DFT results

BaSrCuO3 in Imm2 was studied in GGA-PBE, where its V/N equals 16 Å³ per atom.
MoW2S9 in Cmmm was studied in GGA-PBEsol, where its V/N equals 27 Å³ per atom.
Within PBE+D3, Mg$_{3}$B$_{2}$S$_{6}$ in Pnnm (remark: doubtful: it includes the strain energy of another functional's geometry) is found to have an enthalpy of formation of -1.1 eV atom⁻¹.
Within r²SCAN, Pb$_{2}$SiSe$_{4}$ in P2$_{1}$/c (remark: doubtful: the result may have an error that comes from the set-up or the analysis) is found to have an electron effective mass of 0.56 m_0.
Within MACE-MPA-0 (machine-learned potential), GaAl$_{2}$N$_{3}$ in P3m1 is found to have a bulk modulus K of 174 GPa.
Hf$_{4}$SiC in Imma was studied in r²SCAN, where its average DOS within approximately ±0.4 eV of the Fermi level equals 0.538 states/eV per atom.
SnGeO$_{4}$ in Pnc2 ((001) biaxial strain, ε = -3%) was studied in r²SCAN (remark: doubtful), where its harmonic mean of the directional hole effective masses equals 3.311 m_0.
Within GGA-PBEsol, InNaGeF$_{6}$ in F-43m is found to have a V/N of 16 Å³ per atom.
AlPAs$_{2}$ in P-3m1 (lattice parameters set to AlBAs$_{2}$ values) was studied in GGA-PBEsol, where its calculated band-gap energy equals 0.0 eV.
Within GGA-PBEsol, a sheet of V3Se4 is found to have a work function φ of 5.0 eV.
SrAg2ZrSe4 in Cmm2 was studied in GGA-PBE, where its V/N equals 26 Å³ per atom.
Ti8C5 in R-3m (-3.6% biaxial strain in the (0001) plane, other dimensions held) was studied in GGA-PBE, where its average DOS within approximately ±0.4 eV of the Fermi level equals 0.494 states/eV per atom, its energy difference ΔE with respect to the unstrained lattice equals 53.91 meV per atom and its average in-plane normal stress (+ tensile, − compressive) equals -19.38 GPa.
AlBP$_{2}$ in P-3m1 (at 4 GPa) was studied in GGA-PBE, where its average DOS within approximately ±0.2 eV of the Fermi level equals 0.286 states/eV per atom.
Within GGA-PBE, Cu2ScAlO4 in P-3m1 is found to have a C33 of 434.5 GPa, a C44 of 26.74 GPa and a harmonic mean of the directional hole effective masses of 1.776 m_0.
Within PET-OMAD-S (machine-learned potential), CuLaOS in P4/nmm ((001) biaxial strain, ε = +2%) is found to have an energy difference ΔE with respect to the unstrained lattice of 5.833 meV per atom and an average in-plane normal stress (+ tensile, − compressive) of 2.945 GPa.
Within r²SCAN, Ga$_{2}$NiO$_{4}$ in I4/mmm is found to have a V/N of 10 Å³ per atom.
Within LDA, Mg3S2Te in P3m1 is found to have a harmonic mean of the directional hole effective masses of 0.430 m_0.
Mo$_{3}$WSeTe$_{7}$ in Pm (under biaxial strain of +2.4% in the (001) plane, other dimensions fixed) was studied in rev-vdW-DF2, where its average DOS within approximately ±0.4 eV of the Fermi level equals 0.382 states/eV per atom and its average in-plane normal stress (+ tensile, − compressive) equals 3.784 GPa.
Within GGA-PBE, Cs2MoLiF6 in Fm-3m is found to have a V/N of 17 Å³ per atom.
Ni$_{3}$Ru$_{3}$Fe$_{2}$ in Pmmm was studied in GGA-PBEsol, where its enthalpy of formation equals 0.1 eV atom⁻¹.
Within optB88-vdW, W$_{2}$Nb$_{3}$Si$_{3}$ in P6$_{3}$/mcm is found to have an average DOS within approximately ±0.4 eV of the Fermi level of 0.705 states/eV per atom.
Within SevenNet-l3i5+D3(BJ) (machine-learned potential), CdLi$_{2}$GeSe$_{4}$ in I-42m is found to have a bulk modulus K of 39 GPa.
Within LDA, Ti$_{2}$CaS$_{4}$ in I4$_{1}$/amd (remark: doubtful: it includes the strain energy of another functional's geometry) is found to have a relative energy vs. the P2/m polymorph of 137.1 meV per atom.
Within MACE-MPA-0 (machine-learned potential), NiAs$_{2}$O$_{6}$ in P-31m ((0001) biaxial strain, ε = -1%) is found to have a V/N of 10 Å³ per atom.